Computed values

the aqueous equilibrium [TaO(OH)4(H2O)]⁻ + C3H4O4 ⇌ [TaO(C3H2O4)(OH)2(H2O)]⁻ + 2 H2O (ligand, in any protonation state: malonate) was studied in ωB97M-V/SMD//B3LYP-D4 with 12 explicit outer waters plus a DLPNO-CCSD(T) correction found without them (remark: not checked against measurements, and ωB97M-V/SMD's mean absolute error on binding constants is 1.8 log units), where its base-10 logarithm of the equilibrium constant at 25 °C equals 10.8. the aqueous equilibrium [AsO2(OH)2]⁻ + C2H2O4 ⇌ [As(C2O4)(OH)4]⁻ (ligand, in any protonation state: oxalate) was studied in r2SCAN-D4/SMD//B3LYP-D4 with no outer waters (remark: not checked against measurements, and ωB97M-V/SMD's mean absolute error on binding constants is 8.1 log units), where its base-10 logarithm of the equilibrium constant at 25 °C equals 6.8. the aqueous-phase ligand exchange between [MoO2(OH)2(H2O)] and C3H4O4 yielding [MoO2(C3H3O4)(OH)(H2O)] + H2O (ligand, in any protonation state: malonate) was studied in r2SCAN-D4/SMD//B3LYP-D4 with 12 explicit outer waters (remark: not checked against measurements, and ωB97M-V/SMD's mean absolute error on binding constants is 1.8 log units), where its base-10 logarithm of the equilibrium constant at 25 °C equals 2.5. the addition of neutral HF to [RuO2F2(H2O)] yielding [RuOF3(OH)(H2O)] in aqueous medium was studied in r2SCAN-D4/SMD//B3LYP-D4 with no outer waters (remark: not checked against measurements, and ωB97M-V/SMD's mean absolute error on binding constants is 8.1 log units), where its base-10 logarithm of the equilibrium constant at 25 °C equals -5.7.